Relaxed structures from a DFT study of an Al vacancy near the interface of SiO2 on the polar faces of Al0.25Ga0.75N

They can include metastable forms and reference structures, such as a clean host or a free molecule. Learned potentials proposed many of the starting structures, and made any amorphous part.

A periodic cell (Al19Ga59H6N75O73Si33, charge +1), relaxed in r2SCAN:
265
Lattice="11.4786 0 0 -0.4415 11.4701 0 0.8757 -0.6175 24.9292" pbc="T T T"
N 2.309 8.857 0.319
N 8.539 7.223 0.461
Ga 4.162 9.399 0.47
N 4.696 11.207 0.55
N 9.433 4.193 0.696
N 0.184 6.467 0.692
N 5.474 7.956 0.69
N 6.24 4.985 0.815
N 3.344 5.775 0.758
N 7.84 10.394 0.803
N 1.941 0.412 0.861
N 10.425 1.162 0.932
N 7.262 1.969 0.881
N 1.087 3.419 0.871
N 10.839 9.589 0.878
N 4.171 2.75 0.973
Ga 10.329 7.737 1.247
Ga 6.864 0.136 1.346
Ga 3.786 0.905 1.305
Ga 11.191 4.718 1.346
Ga 8.06 5.458 1.263
Ga 1.937 7.04 1.252
Al 1.152 10.061 1.315
Ga 9.068 2.424 1.411
Ga 7.274 8.569 1.357
Al 9.552 10.88 1.444
Al 0.65 1.668 1.463
Ga 5.944 3.24 1.536
Ga 2.825 4.028 1.465
Al 5.039 6.305 1.484
N 1.975 6.96 3.23
N 10.366 7.713 3.216
N 7.394 8.564 3.201
N 1.339 9.906 3.225
N 6.859 0.134 3.291
N 3.788 0.875 3.289
N 0.709 1.625 3.328
N 11.204 4.672 3.292
N 8.07 5.474 3.253
N 9.566 10.821 3.312
N 9.033 2.42 3.355
N 5.941 3.29 3.447
N 2.845 4.027 3.395
N 4.979 6.378 3.445
Ga 2.018 0.291 3.902
Ga 10.391 1.132 3.94
Ga 9.421 4.232 3.935
Ga 0.181 6.457 3.889
Ga 8.552 7.266 3.864
Ga 10.868 9.479 3.861
Ga 7.749 10.256 3.891
Ga 7.278 1.955 3.982
Ga 4.155 2.723 3.98
Ga 1.068 3.425 3.965
Al 6.362 5.085 3.992
Al 3.26 5.787 4.011
Al 2.494 8.538 4.031
Ga 4.729 11.311 4.038
N 4.524 7.691 4.276
N 5.197 7.878 5.62
N 1.953 0.31 5.839
N 8.527 7.218 5.828
N 10.791 9.491 5.807
N 7.625 10.292 5.849
N 10.327 1.09 5.872
N 7.199 1.821 5.907
N 4.126 2.619 5.909
N 0.988 3.406 5.894
N 9.444 4.198 5.882
N 6.325 4.961 5.866
N 3.182 5.683 5.89
N 0.184 6.423 5.867
N 2.377 8.7 5.889
N 4.614 10.971 5.894
Ga 7.135 8.463 6.336
Ga 9.439 10.751 6.444
Al 6.807 0.065 6.508
Ga 3.687 0.828 6.522
Ga 0.617 1.591 6.495
Ga 8.999 2.381 6.473
Ga 5.91 3.166 6.521
Ga 2.76 3.902 6.507
Al 11.183 4.669 6.474
Ga 8.09 5.45 6.537
Al 1.905 6.926 6.5
Ga 10.299 7.724 6.462
Al 4.104 9.214 6.468
Ga 1.045 10.013 6.49
Ga 4.955 6.159 6.562
N 6.759 0.08 8.384
N 0.649 1.541 8.434
N 8.978 2.355 8.387
N 2.802 3.872 8.432
N 11.181 4.636 8.356
N 1.915 6.924 8.378
N 10.268 7.747 8.408
N 7.088 8.439 8.361
N 4.177 9.199 8.36
N 1.065 10.068 8.445
N 9.435 10.732 8.379
N 3.674 0.851 8.455
N 5.864 3.194 8.465
N 8.032 5.411 8.482
N 5.043 6.203 8.531
Ga 2.372 8.727 8.944
Ga 10.304 1.064 8.989
Ga 7.213 1.88 9.044
Al 4.117 2.643 8.978
Ga 9.415 4.136 9.04
Ga 0.094 6.433 8.975
Ga 7.65 10.226 8.974
Ga 4.565 11.01 9.046
Al 1.954 0.339 9.082
Ga 1.019 3.354 9.072
Ga 3.256 5.64 9.08
Ga 8.49 7.221 9.077
Ga 10.772 9.508 9.095
Al 6.321 4.917 9.16
Al 5.415 7.972 9.152
N 4.083 2.696 10.807
N 10.296 1.083 10.891
N 9.429 4.072 10.948
N 0.137 6.462 10.89
N 2.357 8.655 10.871
N 7.688 10.246 10.896
N 1.993 0.362 11.022
N 7.254 1.881 10.986
N 0.983 3.276 11.011
N 8.518 7.22 11.021
N 4.53 10.991 11.022
N 6.312 4.9 11.114
N 3.189 5.687 11.055
N 5.336 8.048 11.138
N 10.824 9.549 11.088
Al 1.86 6.923 11.216
Ga 6.797 0.073 11.518
Ga 3.808 0.972 11.545
Ga 9.423 10.795 11.549
Al 0.544 1.504 11.586
Al 9.018 2.336 11.574
Ga 5.821 3.049 11.601
Ga 11.191 4.642 11.55
Ga 1.176 10.024 11.604
Ga 2.74 3.854 11.688
Ga 8.159 5.386 11.667
Ga 10.307 7.713 11.75
Ga 7.209 8.507 11.686
Al 3.94 9.306 11.667
Ga 4.969 6.186 11.816
O 5.074 1.935 13.044
O 2.664 9.742 13.104
O 11.708 0.91 13.197
H 2.788 3.732 13.203
O 6.943 -0.108 13.286
O 9.305 2.097 13.264
O 11.408 5.125 13.281
H 10.481 7.83 13.266
O 8.712 5.266 13.377
O 7.525 8.875 13.452
O 4.985 6.029 13.64
O 9.082 10.999 13.744
Si 10.291 1.046 13.977
Si 7.497 10.368 14.044
Si 10.096 5.228 14.2
O 3.257 7.687 14.614
Si 5.209 2.254 14.652
Si 2.994 9.272 14.677
O 6.381 3.402 14.762
O 4.386 10.037 14.896
Si 4.128 6.351 14.968
O 3.732 2.694 15.142
O 10.146 3.977 15.217
O 2.992 5.215 15.247
O 10.11 6.536 15.191
O 10.62 1.434 15.51
O 5.629 1.004 15.571
O 6.911 10.437 15.562
O 1.149 3.217 15.677
Si 2.685 3.727 15.815
O 1.869 9.56 15.797
Si 5.37 10.898 15.849
O 7.75 5.583 15.886
Si 11.063 2.935 16.012
Si 7.117 4.069 16.059
O 5.029 6.591 16.336
Si 8.943 6.662 16.285
O 8.623 8.261 16.502
O 10.893 9.674 16.613
O 8.126 3.006 16.743
O 5.911 4.271 17.131
Si 0.938 9.407 17.131
Si 9.452 9.397 17.326
O 4.861 10.555 17.337
O 2.98 3.747 17.383
O 10.62 3.059 17.578
O 8.59 10.747 17.613
Si 5.572 5.764 17.66
O 9.453 6.185 17.749
O 1.039 7.94 17.86
Si 9.063 2.968 18.077
O 1.406 10.546 18.21
O 6.9 6.275 18.496
Si 3.105 4.604 18.723
O 4.365 5.628 18.718
O 9.868 8.916 18.825
Si 5.351 -0.444 18.881
Si 8.452 0.044 18.941
O 8.878 1.589 18.879
O 1.792 5.534 18.902
Si 8.415 5.779 18.925
O 6.876 -0.046 19.143
O 4.461 0.902 19.097
O 8.571 4.167 19.07
Si 1.359 7.06 19.208
Si 1.656 -0.371 19.735
O 3.345 3.445 19.813
O 4.441 9.741 19.777
O 2.605 7.795 19.931
O 2.085 1.17 19.973
Si 3.559 1.867 20.059
O 11.572 6.9 20.229
Si 9.934 9.851 20.157
O 11.156 10.898 20.155
O 8.895 6.501 20.29
O 8.619 10.767 20.251
Si 3.241 9.089 20.651
O 2.104 10.231 20.77
Si 10.193 7.142 21.023
O 10.044 8.734 21.302
O 4.333 1.923 21.481
O 5.793 -0.219 22.016
O 3.606 8.611 22.177
Si 5.254 1.199 22.559
O 10.146 6.502 22.55
O 1.454 7.358 23.202
O 6.503 1.898 23.345
O 5.325 4.072 23.325
O 11.484 4.294 23.27
O 7.476 6.295 23.315
O 8.343 -0.517 23.445
O 10.223 1.922 23.409
O 8.776 4.089 23.424
O 2.775 4.777 23.384
Ga 6.163 10.562 23.438
O 1.598 0.954 23.532
O 4.809 6.547 23.476
Si 2.607 8.423 23.452
O 8.683 8.38 23.527
O 5.923 8.737 23.523
O 2.002 9.931 23.588
O 10.445 10.346 23.619
O 4.174 0.68 23.727
Ga 1.177 5.603 23.667
Si 9.023 6.805 23.668
Si 10.226 3.473 23.811
Ga 7.03 3.691 23.765
Si 6.239 7.192 23.839
Ga 11.334 0.615 23.882
Si 4.242 5.074 23.885
Si 2.754 -0.017 24.025
Si 8.956 9.89 23.977
H 8.106 1.34 24.784
H 1.998 2.786 24.775
H 11.674 9.07 24.785
H 5.119 2.179 24.887

A periodic cell (Al19Ga59H6N75O73Si33, charge +1), relaxed in r2SCAN:
265
Lattice="11.4786 0 0 -0.4415 11.4701 0 0.8757 -0.6175 24.9292" pbc="T T T"
N 8.435 7.225 0.485
N 2.259 8.888 0.493
N 4.559 11.097 0.648
N 9.341 4.213 0.685
N 6.193 4.95 0.733
N 3.234 5.764 0.707
N 0.09 6.49 0.7
N 5.349 7.997 0.737
N 0.976 3.447 0.848
N 10.674 9.605 0.822
N 7.727 10.376 0.818
N 1.811 0.479 0.857
N 10.313 1.178 0.919
N 7.167 1.976 0.866
N 4.086 2.775 0.941
Ga 1.856 7.067 1.246
Ga 10.222 7.756 1.23
Al 0.97 10.126 1.233
Ga 6.759 0.151 1.319
Ga 3.674 0.932 1.269
Ga 11.092 4.747 1.338
Ga 7.973 5.464 1.266
Ga 7.161 8.56 1.304
Ga 8.961 2.448 1.398
Ga 2.728 4.036 1.432
Al 4.962 6.221 1.387
Ga 4.045 9.342 1.367
Al 9.419 10.901 1.428
Al 0.529 1.712 1.452
Ga 5.859 3.245 1.516
N 3.635 0.993 3.243
N 4.907 6.059 3.224
N 1.891 7.039 3.231
N 10.22 7.759 3.223
N 7.329 8.587 3.194
N 0.968 10.062 3.153
N 6.76 0.177 3.276
N 0.562 1.7 3.317
N 8.936 2.467 3.349
N 11.108 4.729 3.288
N 7.986 5.499 3.27
N 9.376 10.858 3.309
N 5.873 3.27 3.437
N 2.733 4.06 3.369
N 3.92 9.423 3.451
Ga 1.888 0.384 3.844
Al 2.183 8.796 3.801
Ga 4.536 11.236 3.817
Ga 10.271 1.18 3.929
Ga 4.067 2.756 3.944
Ga 0.971 3.483 3.949
Ga 9.34 4.262 3.94
Al 3.212 5.814 3.918
Ga 0.099 6.506 3.877
Ga 8.443 7.257 3.94
Ga 10.684 9.549 3.857
Ga 7.588 10.322 3.93
Ga 7.186 1.946 3.973
Al 6.272 5.058 3.968
Al 4.024 9.354 5.573
N 2.254 8.753 5.714
N 1.903 0.372 5.795
N 3.209 5.813 5.828
N 10.711 9.542 5.808
N 4.572 11.128 5.791
N 10.281 1.143 5.868
N 7.164 1.896 5.911
N 4.084 2.707 5.889
N 0.961 3.479 5.885
N 9.393 4.261 5.896
N 6.254 5.098 5.879
N 0.121 6.476 5.855
N 8.405 7.312 5.906
N 7.564 10.329 5.889
Ga 3.664 0.884 6.443
Al 1.875 7.007 6.4
Ga 1.003 10.068 6.422
Al 6.732 0.129 6.463
Ga 0.59 1.648 6.465
Ga 8.956 2.434 6.472
Ga 5.866 3.245 6.498
Ga 2.749 3.997 6.465
Al 11.145 4.72 6.469
Ga 10.246 7.776 6.472
Ga 9.391 10.81 6.455
Ga 8.034 5.508 6.57
Ga 4.909 6.301 6.686
Ga 7.117 8.598 6.682
N 5.049 8.369 6.771
N 4.421 8.986 8.202
N 1.962 6.908 8.299
N 6.824 0.078 8.36
N 3.718 0.832 8.403
N 0.679 1.555 8.408
N 9.002 2.372 8.392
N 2.827 3.885 8.402
N 11.201 4.654 8.356
N 10.319 7.757 8.419
N 1.136 10.058 8.381
N 9.482 10.754 8.392
N 5.893 3.193 8.454
N 8.058 5.428 8.523
N 5.091 6.149 8.633
N 7.239 8.453 8.607
Ga 2.478 8.696 8.777
Al 4.147 2.64 8.939
Ga 0.156 6.449 8.948
Ga 4.641 10.979 8.916
Al 1.995 0.336 9.022
Ga 10.342 1.089 8.983
Ga 7.235 1.882 9.032
Ga 1.05 3.365 9.047
Ga 9.443 4.148 9.044
Ga 3.289 5.628 9.091
Ga 10.834 9.519 9.076
Ga 7.726 10.274 9.063
Al 6.361 4.881 9.201
Ga 8.6 7.204 9.177
Al 5.556 7.88 9.266
N 2.47 8.672 10.733
N 4.124 2.69 10.777
N 10.341 1.094 10.885
N 0.213 6.476 10.875
N 4.586 10.956 10.929
N 2.029 0.358 10.973
N 7.293 1.874 10.982
N 1.026 3.277 10.995
N 9.479 4.075 10.957
N 7.763 10.262 10.97
N 3.232 5.685 11.068
N 8.608 7.201 11.114
N 10.893 9.551 11.075
N 6.363 4.876 11.152
Al 1.938 6.955 11.166
N 5.412 8.025 11.204
Ga 3.845 0.943 11.441
Ga 6.836 0.071 11.522
Ga 11.248 4.654 11.537
Ga 1.258 10.008 11.528
Al 0.588 1.503 11.573
Al 9.059 2.334 11.575
Ga 5.855 3.03 11.617
Al 4.005 9.289 11.637
Ga 9.502 10.81 11.58
Ga 2.781 3.844 11.68
Ga 8.199 5.369 11.706
Ga 7.29 8.507 11.74
Ga 10.406 7.718 11.78
Ga 5.014 6.158 11.852
O 5.112 1.937 13.041
O 2.689 9.669 13.051
O 11.731 0.894 13.181
H 2.827 3.707 13.194
O 6.928 -0.147 13.29
O 9.342 2.099 13.267
O 11.419 5.133 13.272
H 10.643 7.867 13.287
O 8.73 5.177 13.414
O 7.574 8.865 13.506
O 5.027 5.983 13.667
O 9.093 11.011 13.766
Si 10.323 1.046 13.983
Si 7.508 10.368 14.07
Si 10.128 5.205 14.223
O 3.313 7.677 14.595
Si 5.235 2.257 14.651
Si 3.004 9.251 14.66
O 6.411 3.4 14.766
O 4.361 10.072 14.884
Si 4.155 6.333 14.98
O 3.764 2.709 15.147
O 2.999 5.216 15.245
O 10.113 6.537 15.175
O 10.211 3.975 15.251
O 10.662 1.425 15.513
O 5.646 1.01 15.578
O 6.9 10.437 15.579
O 1.191 3.192 15.706
Si 2.716 3.73 15.834
O 1.872 9.505 15.785
O 7.766 5.584 15.88
Si 5.357 10.902 15.86
Si 11.106 2.915 16.044
Si 7.138 4.068 16.066
O 5.044 6.581 16.349
Si 8.956 6.664 16.286
O 8.64 8.261 16.501
O 10.918 9.652 16.641
O 8.16 3.012 16.74
O 5.934 4.268 17.138
Si 0.967 9.384 17.149
Si 9.468 9.387 17.343
O 4.837 10.554 17.343
O 3.01 3.782 17.399
O 10.645 3.027 17.602
O 8.614 10.743 17.619
Si 5.596 5.76 17.674
O 9.476 6.177 17.741
O 1.068 7.938 17.919
Si 9.081 2.957 18.088
O 1.45 10.537 18.206
O 6.931 6.276 18.487
O 4.399 5.638 18.742
Si 3.133 4.621 18.753
O 9.855 8.892 18.841
Si 5.346 -0.447 18.892
Si 8.458 0.03 18.95
O 8.867 1.581 18.884
Si 8.44 5.778 18.925
O 1.827 5.552 18.957
O 6.881 -0.076 19.133
O 4.48 0.915 19.105
O 8.597 4.165 19.071
Si 1.375 7.069 19.283
Si 1.662 -0.363 19.725
O 3.371 3.45 19.826
O 4.421 9.758 19.804
O 2.075 1.187 19.923
O 2.594 7.818 20.036
Si 3.554 1.866 20.059
O 11.158 10.888 20.115
Si 9.938 9.839 20.167
O 8.902 6.503 20.289
O 11.574 6.877 20.284
O 8.627 10.763 20.262
Si 3.237 9.132 20.722
O 2.097 10.278 20.803
Si 10.181 7.136 21.059
O 10.063 8.732 21.317
O 4.278 1.892 21.502
O 5.763 -0.221 22.108
O 3.617 8.722 22.258
Si 5.202 1.197 22.597
O 10.066 6.491 22.579
O 5.303 4.244 23.216
O 6.107 8.684 23.186
O 11.438 4.306 23.279
O 2.7 4.74 23.334
O 1.54 7.351 23.261
O 6.39 1.995 23.365
O 10.132 1.962 23.393
O 8.732 4.163 23.367
O 7.334 6.308 23.439
O 1.499 0.913 23.466
O 8.691 8.378 23.54
O 8.126 -0.509 23.589
O 4.617 6.666 23.557
Si 2.685 8.417 23.568
Ga 5.942 10.407 23.574
O 10.272 10.409 23.58
O 4.095 0.678 23.749
Ga 6.973 3.785 23.716
Ga 1.136 5.612 23.672
Si 8.905 6.791 23.675
O 1.966 9.892 23.707
Si 10.154 3.511 23.794
Si 4.149 5.121 23.84
Ga 11.231 0.642 23.861
Si 6.084 7.291 23.878
Si 2.663 -0.011 24.027
Si 8.807 9.906 23.976
H 11.475 9.067 24.73
H 8.006 1.35 24.769
H 1.885 2.827 24.751
H 5.069 2.231 24.86

A periodic cell (Al19Ga59H6N75O73Si33, charge +1), relaxed in r2SCAN:
265
Lattice="11.4786 0 0 -0.4415 11.4701 0 0.8757 -0.6175 24.9292" pbc="T T T"
N 2.285 8.838 0.412
N 8.498 7.176 0.475
N 4.636 11.089 0.548
N 9.405 4.16 0.686
N 6.245 4.904 0.732
N 3.288 5.724 0.702
N 0.158 6.448 0.701
N 5.418 7.951 0.685
N 1.04 3.398 0.849
N 10.755 9.564 0.842
N 7.787 10.346 0.815
N 1.889 0.415 0.859
N 10.381 1.135 0.924
N 7.229 1.915 0.865
N 4.139 2.709 0.947
Ga 8.033 5.413 1.248
Ga 10.289 7.713 1.223
Ga 4.081 9.326 1.163
Ga 6.797 0.092 1.331
Ga 3.754 0.857 1.29
Ga 11.159 4.7 1.333
Ga 1.922 7.035 1.252
Ga 7.216 8.526 1.289
Al 1.056 10.066 1.267
Al 0.602 1.657 1.448
Ga 9.021 2.394 1.399
Ga 2.794 3.987 1.425
Al 5.013 6.19 1.375
Al 9.488 10.858 1.423
Ga 5.915 3.186 1.497
N 3.899 9.438 3.093
N 8.05 5.447 3.248
N 4.956 5.988 3.219
N 10.303 7.717 3.214
N 7.42 8.561 3.183
N 1.091 9.989 3.197
N 6.787 0.095 3.295
N 3.731 0.876 3.277
N 0.638 1.641 3.318
N 11.176 4.684 3.286
N 1.975 7.004 3.254
N 9.472 10.811 3.308
N 8.988 2.406 3.35
N 5.93 3.197 3.414
N 2.801 3.978 3.363
Ga 1.962 0.328 3.873
Ga 10.339 1.134 3.932
Ga 4.139 2.67 3.945
Ga 1.032 3.43 3.949
Ga 9.402 4.208 3.926
Al 6.34 4.981 3.935
Al 3.266 5.744 3.921
Ga 0.18 6.466 3.879
Ga 8.525 7.204 3.904
Al 2.368 8.74 3.891
Ga 10.773 9.494 3.865
Ga 7.67 10.285 3.924
Ga 4.591 11.025 3.911
Ga 7.229 1.871 3.971
N 1.951 0.336 5.822
N 6.347 4.958 5.834
N 3.241 5.747 5.826
N 2.412 8.733 5.813
N 10.786 9.509 5.816
N 10.335 1.112 5.869
N 7.208 1.829 5.907
N 4.129 2.649 5.887
N 1.004 3.438 5.883
N 9.456 4.21 5.879
N 0.205 6.444 5.857
N 8.553 7.234 5.861
N 7.645 10.312 5.882
N 4.611 11.008 5.878
N 5.445 8.012 6.098
Al 1.944 6.977 6.432
Al 6.776 0.081 6.489
Ga 3.711 0.842 6.477
Ga 0.632 1.618 6.479
Ga 8.996 2.393 6.463
Ga 5.913 3.173 6.495
Ga 2.789 3.95 6.461
Al 11.197 4.691 6.46
Ga 8.097 5.453 6.527
Ga 5.018 6.203 6.518
Ga 10.331 7.737 6.465
Ga 7.231 8.508 6.493
Al 4.127 9.276 6.462
Ga 1.066 10.032 6.459
Ga 9.453 10.784 6.455
N 11.198 4.663 8.348
N 1.943 6.956 8.334
N 6.774 0.1 8.387
N 3.684 0.882 8.435
N 0.664 1.57 8.424
N 8.992 2.377 8.384
N 2.819 3.91 8.399
N 10.296 7.767 8.419
N 4.176 9.24 8.391
N 1.077 10.091 8.43
N 9.456 10.763 8.396
N 5.879 3.215 8.451
N 8.05 5.436 8.483
N 5.066 6.221 8.532
N 7.164 8.478 8.493
Al 4.128 2.669 8.948
Ga 0.137 6.456 8.949
Ga 2.381 8.753 8.938
Ga 10.326 1.099 8.987
Ga 7.222 1.904 9.032
Ga 1.044 3.382 9.045
Ga 9.434 4.155 9.026
Ga 3.277 5.671 9.047
Ga 7.678 10.292 9.015
Ga 4.572 11.051 9.042
Al 1.973 0.365 9.061
Al 6.333 4.933 9.148
Ga 8.54 7.224 9.107
Al 5.427 7.999 9.143
Ga 10.794 9.535 9.09
N 4.095 2.723 10.785
N 10.313 1.109 10.89
N 9.446 4.095 10.937
N 0.164 6.488 10.877
N 2.37 8.68 10.87
N 7.707 10.284 10.932
N 2.006 0.387 11.011
N 7.267 1.909 10.983
N 1.002 3.303 10.994
N 3.21 5.713 11.032
N 4.544 11.022 11.027
N 6.326 4.92 11.105
N 8.542 7.235 11.056
N 5.354 8.073 11.145
N 10.844 9.571 11.103
Al 1.888 6.949 11.212
Ga 6.803 0.11 11.529
Ga 3.817 1.001 11.536
Ga 11.209 4.665 11.529
Al 0.563 1.531 11.575
Al 9.033 2.359 11.569
Ga 5.828 3.072 11.59
Ga 1.202 10.055 11.613
Ga 9.447 10.828 11.572
Ga 2.76 3.883 11.659
Ga 8.164 5.389 11.665
Ga 10.342 7.733 11.725
Ga 7.219 8.536 11.697
Al 3.956 9.333 11.663
Ga 4.985 6.208 11.807
O 5.068 1.953 13.032
O 2.664 9.775 13.107
O 11.723 0.937 13.19
H 2.805 3.777 13.181
O 6.957 -0.076 13.296
O 9.324 2.126 13.26
O 11.393 5.156 13.262
H 10.473 7.822 13.264
O 8.696 5.231 13.378
O 7.541 8.903 13.462
O 4.996 6.027 13.629
O 9.098 11.027 13.743
Si 10.308 1.075 13.975
Si 7.509 10.397 14.055
Si 10.086 5.234 14.192
Si 5.203 2.265 14.645
O 3.265 7.697 14.566
Si 3.003 9.281 14.675
O 6.383 3.406 14.75
O 4.402 10.034 14.893
Si 4.131 6.363 14.95
O 3.729 2.719 15.132
O 10.164 4.007 15.228
O 2.988 5.233 15.228
O 10.088 6.565 15.153
O 10.631 1.458 15.507
O 5.609 1.01 15.562
O 6.919 10.468 15.569
O 1.155 3.237 15.681
Si 2.689 3.752 15.818
O 1.895 9.543 15.818
O 7.746 5.6 15.864
Si 5.369 10.908 15.856
Si 11.072 2.954 16.024
Si 7.115 4.084 16.046
O 5.023 6.61 16.32
Si 8.934 6.681 16.274
O 8.635 8.279 16.5
O 10.924 9.659 16.629
O 8.13 3.025 16.726
O 5.907 4.291 17.111
Si 0.967 9.394 17.16
Si 9.476 9.402 17.338
O 4.861 10.557 17.34
O 2.983 3.786 17.383
O 10.617 3.071 17.583
Si 5.573 5.784 17.646
O 8.622 10.758 17.613
O 9.457 6.185 17.725
O 1.069 7.932 17.897
Si 9.055 2.978 18.071
O 1.435 10.536 18.232
O 6.909 6.297 18.462
Si 3.126 4.616 18.741
O 4.378 5.651 18.715
O 9.876 8.915 18.835
Si 5.362 -0.457 18.893
Si 8.468 0.044 18.944
O 8.864 1.598 18.867
Si 8.415 5.793 18.908
O 1.816 5.54 18.958
O 6.893 -0.074 19.137
O 4.482 0.896 19.102
O 8.56 4.179 19.056
Si 1.372 7.065 19.262
Si 1.68 -0.366 19.756
O 3.392 3.442 19.805
O 4.445 9.731 19.785
O 2.094 1.185 19.954
O 2.594 7.815 20.007
Si 3.578 1.861 20.064
Si 9.948 9.846 20.174
O 11.183 10.878 20.173
O 8.888 6.512 20.27
O 11.564 6.888 20.252
O 8.649 10.786 20.254
Si 3.26 9.11 20.706
O 2.14 10.273 20.808
Si 10.177 7.13 21.038
O 10.039 8.723 21.313
O 4.33 1.897 21.492
O 5.804 -0.242 22.054
O 3.637 8.665 22.233
O 10.1 6.455 22.544
Si 5.248 1.167 22.574
O 5.343 4.169 23.231
O 1.528 7.324 23.224
O 6.154 8.648 23.153
O 11.483 4.276 23.283
O 2.751 4.719 23.322
O 6.453 1.936 23.352
O 10.197 1.914 23.386
O 8.784 4.106 23.379
O 7.403 6.256 23.393
O 8.227 -0.552 23.526
O 1.561 0.901 23.502
O 4.697 6.605 23.522
Si 2.677 8.389 23.529
Ga 6.039 10.393 23.495
O 8.742 8.331 23.561
O 10.361 10.35 23.604
O 4.144 0.645 23.723
Ga 7.022 3.72 23.708
Ga 1.186 5.582 23.665
Si 8.964 6.744 23.664
O 1.988 9.875 23.658
Si 10.213 3.461 23.794
Si 4.203 5.079 23.832
Si 6.157 7.243 23.825
Ga 11.294 0.596 23.866
Si 2.724 -0.049 24.024
Si 8.882 9.864 23.972
H 11.574 9.037 24.749
H 8.072 1.274 24.767
H 1.944 2.769 24.752
H 5.108 2.139 24.862
